Calculations on a (010)-oriented BaAgSbSe3 surface in P2_1/m, No. 11 (10.6 Å thin film) with PBEsol yield an E_vac − E_CBM of 3.53 eV.

Calculations on a (110)-oriented MgRh2Si surface in Fm-3m, No. 225 (8.4 Å thin film) with HSE06 yield a workfunction of 4.26 eV.

Calculations on the point defect Cd_In in MgLaAgIn in F-43m, No. 216 (substitution level 1/8) with HSE06 yield a substitution energy of 0.19 eV.

Calculations on a (001)-oriented Au2Pd3Sn2 surface in C2/m, No. 12 (19.6 Å thin film) with PBEsol yield a γ_surf of 1.03 J/m^2.

Calculations on Al substituting for Ru in Ba2LaRuO6 in R-3 (1 in 4) with r²SCAN (remark: not the ground state) yield a net spin magnetization integrated over the cell of 7 Bohr magnetons and a max. atomic spin moment m_s of 1.448 Bohr magnetons.

Calculations on a (010)-oriented Fe6PdNi5 surface in Cmmm, No. 65 (5.3 Å thin film) with HSE12s yield a workfunction of 4.25 eV.

With HLE16, we obtain for BaCa3Sb2O in I4mm, No. 107 a one-third of the trace of the high-frequency dielectric tensor of 7.490 and an isotropically averaged refractive index n(λ → ∞) of 2.737.

With PBEsol, we obtain for a (010)-oriented Al2GaPAs2 surface in Imm2, No. 44 (11.9 Å thin film) a γ_surf of 0.84 J/m^2.